First-principles data

Crystal, System, Method, Remark, Result
reaction Rh(CH2CHCHCH2)(Cp)* → Rh(cyclo[CCHCHCHCH])(CH2CHCHCH2)* + H* on Rh(100), -, harmonic transition-state theory on r2SCAN+rVV10//rev-vdW-DF2, the same calculation in rev-vdW-DF2 missed its lab check on barriers; it probably has a faster way to split, log10 of the reactive sticking probability at 300 °C 0.0
conversion of surface-bound CH₃CH(CH₃)OH to surface-bound CH₃CH(CH₃)O and one H adatom on Ru(0001) with acac preadsorbed at an areal density of 2.5 nm⁻², "1.59 nm² cell, acac: acetylacetonate", harmonic transition-state theory on rev-vdW-DF2, "this method missed its lab check on clean surfaces' barriers; the barrier may be too high, as the path starts above the reactants' lowest state; any barrier to entering the layer is left out; may be too fast, as any rise to the separated fragments isn't counted", "log10 of the reactive sticking probability at 300 °C, assuming no blocking by the layer -3.4"
dissociation of adsorbed Si₃H₈ into SiH₃SiHSiH₃* and H* on Si-terminated MoSi₂(112) (tetragonal phase) bearing 1.8 C₆H₆ per nm², 1.65 nm² cell, harmonic transition-state theory on RPBE//rev-vdW-DF2, -, "log10 of the reactive sticking probability at 300 °C, assuming no blocking by the layer -16.5"
reaction Ni(tmeda)Cl2* → Ni(tmeda)Cl* + Cl* on Al/Ni-terminated NiAl(110) precovered with 7.3 CH3 per nm², "1.64 nm² cell, tmeda: tetramethylethylenediamine", harmonic transition-state theory on rev-vdW-DF2, "this method missed its lab check on clean surfaces' barriers; any barrier to entering the layer is left out; only an estimate, as no saddle converged; may be too fast, as any rise to the separated fragments isn't counted", "log10 of the reactive sticking probability at 300 °C, assuming no blocking by the layer -0.4"
the reaction Co(tmeda)Cl2* → Co(CH3N(CH2)CH2CH2N(CH3)CH3)Cl2* + H* on Si-terminated CoSi2(111) precovered with 8.1 H per nm², "1.49 nm² cell, tmeda: tetramethylethylenediamine", harmonic transition-state theory on r2SCAN+rVV10//rev-vdW-DF2, "the same calculation in rev-vdW-DF2 missed its lab check on clean surfaces' barriers; the layer has a lower arrangement that the search missed; the barrier may be far too high, as the path may not begin at the reactant's lowest pose; may be too fast, as any rise to the separated fragments isn't counted", "log10 of the reactive sticking probability at 300 °C, assuming no blocking by the layer -12.7"
SiH₃Cl(ads) → SiH₃(ads) + Cl(ads) over Cl-precovered (6.9 per nm²) Ni/Si-terminated NiSi(111), 1.16 nm² cell, harmonic transition-state theory on RPBE//rev-vdW-DF2, "the surface itself rearranges; the layer rearranges into a higher form than its reference, and a lower one may exist; DFT didn't follow the whole path", "log10 of the reactive sticking probability at 300 °C, assuming no blocking by the layer -26.7"
dissociation of adsorbed CuI into Cu and I on the Al-terminated (001) surface of θ-CuAl₂ at a precoverage of 21.9 Cu per nm², 1.46 nm² cell, harmonic transition-state theory on rev-vdW-DF2, "this method missed its lab check on clean surfaces' barriers; the layer has a lower arrangement that the search missed; the barrier may be far too high, as the path may not begin at the reactant's lowest pose; the surface itself rearranges; counts from the reactant's rearranged layer; the top may be too high, as its layer is in a higher form than the reactant's; the layer is metastable", log10 of the reactive sticking probability at 300 °C 0.0
the reaction H2O* → OH* + H* on Mo(110) precovered with 1.1 PhMe per nm², 1.75 nm² cell, harmonic transition-state theory on r2SCAN+rVV10//rev-vdW-DF2, the same calculation in rev-vdW-DF2 missed its lab check on clean surfaces' barriers; any barrier to entering the layer is left out, "log10 of the reactive sticking probability at 300 °C, assuming no blocking by the layer 0.0"
reaction Ir(C2H4)2(Cp)* → Ir(cyclo[CCHCHCHCH])(C2H4)2* + H* on Ir(111) precovered with 5.6 CO per nm², 1.61 nm² cell, harmonic transition-state theory on optB88-vdW//rev-vdW-DF2, "the same calculation in rev-vdW-DF2 missed its lab check on clean surfaces' barriers; any barrier to entering the layer is left out; may be too fast, as any rise to the separated fragments isn't counted", "log10 of the reactive sticking probability at 300 °C, assuming no blocking by the layer 0.0"
SiH₂I₂* → SiH₂I* + I* on Co/Si-terminated CoSi(100) with 2.6 acac per nm², "1.56 nm² cell, acac: acetylacetonate", harmonic transition-state theory on r2SCAN+rVV10//rev-vdW-DF2, the same calculation in rev-vdW-DF2 missed its lab check on clean surfaces' barriers; the slab's lower magnetic state isn't used, "log10 of the reactive sticking probability at 300 °C, assuming no blocking by the layer 0.0"
the reaction SiH4* → SiH3* + H* on Si-terminated TaSi2(10-12) precovered with 9.2 Cl per nm², 1.53 nm² cell, harmonic transition-state theory on optB88-vdW//rev-vdW-DF2, "the same calculation in rev-vdW-DF2 missed its lab check on clean surfaces' barriers; the layer has a lower arrangement that the search missed; the surface itself rearranges; the layer rearranges into a higher form than its reference, and a lower one may exist; may include a further rebuilding of the surface; the layer is metastable", "log10 of the reactive sticking probability at 300 °C, assuming no blocking by the layer -12.1"
the reaction AlH3(N(CH3)3)* → AlH2(N(CH3)3)* + H* on Al/Sc-terminated Al3Sc(111) precovered with 3.4 N(CH3)2 per nm², 1.16 nm² cell, harmonic transition-state theory on RPBE//rev-vdW-DF2, "the layer rearranges into a higher form than its reference, and a lower one may exist; may be too fast, as any rise to the separated fragments isn't counted", "log10 of the reactive sticking probability at 300 °C, assuming no blocking by the layer -15.2"
Cl loss from adsorbed Al(CH₃)₂Cl to give Al(CH₃)₂* and Cl* on the Al/Rh termination of RhAl(110) in the presence of preadsorbed Rh (15.8 atoms nm⁻²), 1.01 nm² cell, harmonic transition-state theory on r2SCAN+rVV10//rev-vdW-DF2, "the same calculation in rev-vdW-DF2 missed its lab check on clean surfaces' barriers; may be too fast, as any rise to the separated fragments isn't counted", log10 of the reactive sticking probability at 300 °C 0.0
the reaction Si3H8* → SiH3SiH2* + SiH3* on Si-terminated NbSi2(10-12) precovered with 9.1 Cl per nm², 1.53 nm² cell, harmonic transition-state theory on RPBE//rev-vdW-DF2, "the layer has a lower arrangement that the search missed; the surface itself rearranges; the layer rearranges into a higher form than its reference, and a lower one may exist; the search may have missed a lower arrangement of the layer; may include a further rebuilding of the surface; getting through the layer probably has a higher barrier; only an estimate, as no saddle converged", "log10 of the reactive sticking probability at 300 °C, assuming no blocking by the layer -32.0"
reaction Al(CH3)3* → Al(CH3)2* + CH3* on Al-terminated RuAl(100) precovered with 2.5 (EtCp) per nm², 1.61 nm² cell, harmonic transition-state theory on RPBE//rev-vdW-DF2, "the barrier may be far too high, as the path may not begin at the reactant's lowest pose; the saddle has no imaginary mode on a rigid slab; the layer rearranges into a higher form than its reference, and a lower one may exist; the search may have missed a lower arrangement of the layer; any barrier to entering the layer is left out", "log10 of the reactive sticking probability at 300 °C, assuming no blocking by the layer -27.3"
reaction IrCl(CO)3* → Ir(CO)3* + Cl* on Si-terminated IrSi(011) (axes b < a < c) precovered with 7.6 CH3 per nm², 1.57 nm² cell, harmonic transition-state theory on optB88-vdW//rev-vdW-DF2, "the same calculation in rev-vdW-DF2 missed its lab check on clean surfaces' barriers; the saddle has no imaginary mode on a rigid slab; the surface itself rearranges; the layer rearranges into a higher form than its reference, and a lower one may exist; may be too fast, as any rise to the separated fragments isn't counted", "log10 of the reactive sticking probability at 300 °C, assuming no blocking by the layer -15.0"
Al(CH₃)₂Cl* → Al(CH₃)₂* + Cl* step on Al₃Ta(110) with Al termination and 8.6 Cl per nm² preadsorbed, 1.4 nm² cell, harmonic transition-state theory on optB88-vdW//rev-vdW-DF2, "the same calculation in rev-vdW-DF2 missed its lab check on clean surfaces' barriers; the layer has a lower arrangement that the search missed; the surface itself rearranges; the layer rearranges into a higher form than its reference, and a lower one may exist; may include a further rebuilding of the surface; may be too fast, as any rise to the separated fragments isn't counted", "log10 of the reactive sticking probability at 300 °C, assuming no blocking by the layer -19.6"
the reaction WCl6* → WCl5* + Cl* on Si-terminated tetragonal WSi2(112) precovered with 3.2 N(CH3)2 per nm², 1.24 nm² cell, harmonic transition-state theory on RPBE//rev-vdW-DF2, "any barrier to entering the layer is left out; may be too fast, as any rise to the separated fragments isn't counted", "log10 of the reactive sticking probability at 300 °C, assuming no blocking by the layer -2.4"